LaV₃O₉ [P2₁/m] | r²SCAN | ΔHf: -2.8 eV atom⁻¹